{"compound": "calcium copper magnesium oxide (CaCuMg30O32)", "space_group": "P4/mmm, #123", "method": "DFT-r2SCAN", "rms displacement along one axis at 298 K (Ca) [Å]": 0.057, "rms displacement along one axis at 298 K (Cu) [Å]": 0.064, "rms displacement along one axis at 298 K (Mg) [Å]": 0.064, "rms displacement along one axis at 298 K (O) [Å]": 0.064}